Q: What does binary-encounter-Bethe (BEB) theory on Hartree-Fock orbitals with an ωB97M-V threshold give for gaseous CBr (name: bromomethylidyne radical) (remark: not checked against measurements)?
A: The total electron-impact ionization cross section at 70 eV is 5.72 Å², the total electron-impact ionization cross section at 100 eV is 5.43 Å², the total electron-impact ionization cross section at 200 eV is 4.15 Å², the total electron-impact ionization cross section at 500 eV is 2.36 Å² and the total electron-impact ionization cross section at 1000 eV is 1.41 Å².

Task: estimate the DFT-r2SCAN result for the point defect Sb_Si in CaF2-type NiSi2 (remark: not checked against measurements).
Answer: relaxation volume 14.2 Å³, slope of the formation energy with tensile biaxial strain in the (001) plane -88 meV/% and slope of the formation energy with tensile strain under uniaxial stress along [100] -26 meV/%

Task: estimate the PBEsol on HSE06 geometries result for the point defect O_i in β-Si3N4 (charge -1, spin 1/2, about Cs symmetry, nucleus: Si with 1 O at 1.76 Å and 4 N at 1.77 to 1.92 Å, 1.76 Å from the atom with the most spin) (remark: this charge is never the stable one; the isotropic part lacks core polarization).
Answer: isotropic ²⁹Si hyperfine coupling a 23.6 MHz and axial ²⁹Si hyperfine coupling b (A∥ = a + 2b) -0.38 MHz

Q: What does ωB97M-V//ωB97X-D3(BJ) give for the gas-phase dissociative electron attachment e⁻ + Ni(CO)2(NMe3) → Ni(CO)2⁻ + NMe3 (remark: not checked against measurements; the double hybrid and the other functionals disagree)?
A: The thermochemical threshold energy at 0 K is 0.52 eV.